Calculated properties

HSE06 (relaxed in HSE06) gives F on O's site in amorphous Ga-Zn oxide (Ga:Zn = 5:1) (at an O site originally bonded to Ga at 1.82 Å, Ga at 1.84 Å, Ga at 1.95 Å, Fermi level at the conduction band minimum, against ½F2 and ½O2) (remark: a learned potential made the glass; not checked against measurements; one site in one model; may include the glass's own relaxation; the ion has left its site, so it's more like an interstitial near a neutral vacancy) an E^f (q = -1) of 0.27 eV.

a collision-limit estimate on PBE0-D3(BJ) predicts that the gas-phase reaction SnMe3(NHiPr) → SnMe3 + NHiPr (remark: not checked against measurements) has an upper-bound log10 k(p→∞) at 200 °C, with k in s⁻¹ of -11.6, an upper-bound log10 k(p→∞) at 300 °C, with k in s⁻¹ of -6.1 and an upper-bound log10 k(p→∞) at 400 °C, with k in s⁻¹ of -2.2.

r2SCAN ΔSCF on r2SCAN+rVV10 geometries predicts that a surface Hf atom (bonded to 6 O, and to O of the adsorbate; 1.0 Å below the adsorbate-free surface's top heavy atom) beside reacted acetylacetone (enol) (split into C5H7O2 (on Hf) and H (on O)) on hydroxylated (001) surface of monoclinic HfO2 with 7.6 bridging OH groups per nm² (surface coverage 0.95 nm⁻²) (remark: its lab check passed, but had no case like this; other products may be lower; less sure for a transition metal in a compound) has a ΔBE(Hf 4f7/2) vs. the substrate peak of 0.32 eV, an initial-state contribution to the Hf 4f7/2 core-level shift relative to the substrate peak of 0.20 eV and a final-state component of the Hf 4f7/2 CLS (referenced to the substrate line) of 0.12 eV.

r2SCAN+rVV10 gives HfO2:Ce (Pca2₁, Ce on 37.5% of cation sites) (zero stress, one Hf20Ce12O64 special quasirandom structure (SQS)) (remark: the polar phase is strongly distorted) a mean Z* of Ce of 5.54 e, a mean Z* of Hf of 5.40 e and a mean Z* of O of -2.72 e.

ωB97M-V//ωB97X-D3(BJ) predicts that the gas-phase dissociation Co(CO)(NO)(SMe2) → Co(CO)(SMe2) + NO (remark: not checked against measurements; spin-contaminated) has a ΔE_diss(0 K) of 1.70 eV.

r²SCAN gives a free-standing (111) slab, 1.86 nm thick, of cubic Cu (No. 225) (9 atomic planes, ordered array of 9 N adatoms per nm² on the upper surface) (remark: not checked against measurements; the adsorbed layer is unstable against desorbing as molecules) a nitrogen adsorption energy ΔE_ads per adatom (referenced to ½ N2, negative if favorable, without zero-point correction) of 1.93 eV.

ωB97X-D3(BJ) predicts that gaseous Ru(C4H6)⁻ (doublet, anion of: (butadiene)ruthenium) has a ZPE correction of 2.363 eV.

LAK on r2SCAN geometries gives an O atom (bonded to 3 Ga at 1.85 to 1.98 Å) in amorphous InGaZnO4 (cooled at 270 K/ps) (defect-free, quenched sample 6) (remark: such values missed their lab check; a learned potential made the glass) a C_Q(¹⁷O) of 4.54 MHz.